At the r²SCAN ΔSCF on r²SCAN+rVV10 geometries level, a surface Ge atom (bonded to 3 Ge, and to Si of the adsorbate; 0.3 Å below the adsorbate-free surface's top heavy atom) beside the adsorbed product of the step SiMe3(NMe2) → SiMe3* + NMe2* on clean Ge(100)-p(2×2) surface with asymmetric dimers (at a coverage of 0.78/nm²) (remark: its lab check passed, but had no case like this; a 3p hole stands in for the 3d one; the product may have lower forms) shows a Ge 3d5/2 BE (vs. E_vac of the adsorbate-free surface, one-point calibration to experiment) of 33.71 eV, a Ge 3d5/2 core-level shift with respect to the substrate line of -0.09 eV, a Ge 3d5/2 initial-state shift vs. the substrate line of -0.18 eV and a Ge 3d5/2 XPS shift due to final-state effects, measured from the substrate's own peak of 0.09 eV.